Calculated properties

With constrained RPA (on PBEsol's bands without spin), we obtain for lithium cuprate (No. 12) a cRPA Hubbard U for the frontier d bands of 3.6 eV, a frontier d-band interaction-to-bandwidth ratio U/W (cRPA) of 3.19 and an interionic electron-transfer cost normalised to the hopping-induced spread of the orbitals of 3.95.
With constrained RPA (on PBEsol's bands without spin), we obtain for barium cuprate (No. 63) a cRPA Hubbard U for the frontier d bands of 2.7 eV, a frontier d-band interaction-to-bandwidth ratio U/W (cRPA) of 2.91 and an interionic electron-transfer cost normalised to the hopping-induced spread of the orbitals of 3.95.
With constrained RPA (on r2SCAN's bands without spin), we obtain for Cs6V2Br5F7 (P4/mmm) (bands: r2scan) a cRPA Hubbard U for the frontier d bands of 7.2 eV, a J$_{H}$ (cRPA, frontier d bands) of 0.54 eV, a frontier d-band interaction-to-bandwidth ratio U/W (cRPA) of 5.88 and an interionic electron-transfer cost normalised to the hopping-induced spread of the orbitals of 5.38.
With constrained RPA (on PBEsol's bands without spin), we obtain for AgSe$_{2}$O$_{5}$ (No. 15) a cRPA Hubbard U for the frontier d bands of 2.3 eV, a frontier d-band interaction-to-bandwidth ratio U/W (cRPA) of 1.68 and an interionic electron-transfer cost normalised to the hopping-induced spread of the orbitals of 1.70.